Simulation summary

* Cd3Sn3WO12 [R3], neutral Cd vacancy, 38-atom cell: HSE06 calculated largest Eg near the Fermi energy 2.102 eV, calculated HOMO-LUMO gap 2.102 eV, total spin moment ms of the cell 2 μB, largest atomic spin magnetic moment 0.825 μB
* AlSb [P63/mmc]: r2SCAN bulk elastic modulus 67 GPa; vs experiment: AlSb (4-coordinated, F-43m): bulk modulus 57.3 GPa
* Sc2GaAl2N5 [R-3m], C substituting for N (next to 3 Ga and 3 Sc), 20% C: WC calculated HOMO-LUMO gap 0.000 eV
* orthorhombic Ba2ScPd4Sb3 [C222], Sr atom occupying a Ba lattice site, 1 out of 6: r2SCAN electronic DOS in a window of about ±0.4 eV centered on the Fermi energy 0.531 states/eV per atom